According to DFT (r2SCAN), Ta3W2Mo (P4/mmm) has a V/N of 16.7 Å³ per atom.
According to DFT (r2SCAN), BiSe2V (C2) has a V/N of 24.7 Å³ per atom.
According to hybrid DFT (HSE06), Ca6I3N2P (C2/m) has a computed bandgap of 2.98 eV.
At the r2SCAN+U level, CaCu3Ga2O12Ru2 (C2/m) shows a computed minimum direct band gap of 0.76 eV.
According to r2SCAN+rVV10, KAgCmTe3 (Cmcm) has a formation enthalpy with spin-orbit coupling of -1.014 eV per atom and a N(E_F) including spin-orbit coupling of 0.51 per eV per atom.
At the r2SCAN+rVV10 level, Ca4Sb2N (I4/mmm) shows a lightness in the CIE L*a*b* color space of 47, a color coordinate a* of -4, a b* of -17 and a C* (CIELAB color) of 17.
At the DFT (r2SCAN) level, Sr3Pt2P3 (Cmcm) shows a N(E_F) including spin-orbit coupling of 0.29 per eV per atom.
According to r2SCAN+rVV10, Cr2Se6TiTl2 (C2/m) has a Curie temperature T_C of 29 K, a mean-field transition temperature T_MF of 119 K, a Curie–Weiss temperature of 119 K and a bandwidth of spin-wave excitations of 38 meV.